DFT results

With r²SCAN, we obtain for Ti<sub>3</sub>IrO (titanium iridium oxide) (Cmcm) a net magnetization of 0.00 Bohr magnetons per atom.

Calculations on β-Zr<sub>2</sub>N<sub>2</sub>S with HSE06 yield a net magnetization of 0.00 Bohr magnetons per atom.

With r²SCAN, we obtain for SrCu<sub>5</sub>Al<sub>7</sub> intermetallic (Imm2) a net magnetization of 0.00 Bohr magnetons per atom.

Calculations on Ca<sub>2</sub>AuZn<sub>5</sub> intermetallic (Cmcm) with r²SCAN yield a net magnetization of 0.00 Bohr magnetons per atom.

Calculations on Ag<sub>16</sub>In<sub>15</sub>GaSe<sub>16</sub>S<sub>16</sub> (C2) with HSEsol yield a net magnetization of 0.00 Bohr magnetons per atom.

Calculations on ZnCo<sub>16</sub>Ge<sub>7</sub>O<sub>32</sub> (Cm) with HSE06 yield a net magnetization of 0.89 Bohr magnetons per atom.

Calculations on Mg<sub>2</sub>CdZnS<sub>4</sub> (magnesium cadmium zinc sulfide) (I-42m) with r²SCAN+rVV10 yield a net magnetization of 0.00 Bohr magnetons per atom.

With PBE0, we obtain for double perovskite Sr<sub>2</sub>NiMoO<sub>6</sub> (I4/m) a net magnetization of 0.00 Bohr magnetons per atom.

Calculations on Ta<sub>3</sub>Co<sub>5</sub> intermetallic (Cmcm) with r²SCAN (remark: the magnetic order is undecided) yield a net magnetization of 0.00 Bohr magnetons per atom.

With r²SCAN, we obtain for Ti2GaN (P63/mmc) a net magnetization of 0.00 Bohr magnetons per atom.

Calculations on Mg<sub>3</sub>Zn<sub>12</sub>SnS<sub>16</sub> (magnesium zinc tin sulfide) (I-43m) with r²SCAN yield a net magnetization of 0.00 Bohr magnetons per atom.

With r²SCAN, we obtain for BaAu<sub>11</sub>Ga intermetallic (C2/m) a net magnetization of 0.00 Bohr magnetons per atom.

With r²SCAN, we obtain for Bi<sub>2</sub>MgO<sub>4</sub> (bismuth magnesium oxide) (C2/m) a net magnetization of 0.00 Bohr magnetons per atom.

Calculations on tetragonal YOF (P4/nmm) with r²SCAN+rVV10 yield a net magnetization of 0.00 Bohr magnetons per atom.

With r²SCAN, we obtain for Ag<sub>2</sub>BeSnTe<sub>4</sub> (silver beryllium tin telluride) (I-42m) a net magnetization of 0.00 Bohr magnetons per atom.

With r²SCAN+U, we obtain for Ba<sub>15</sub>Cu<sub>8</sub>MnO<sub>24</sub> (barium copper manganese oxide) (P1) a net magnetization of 0.00 Bohr magnetons per atom.